6H-BaTiO3
functional: r²SCAN
heat of formation: -3.40 eV per atom
experiment: BaTiO3 (P4mm): formation enthalpy -1659.8 kJ/mol, or -3.4405 eV/atom (298 K)

ZnSb2O4 [P4_2/mbc]
functional: HSE06
calculated minimum direct energy gap: 3.68 eV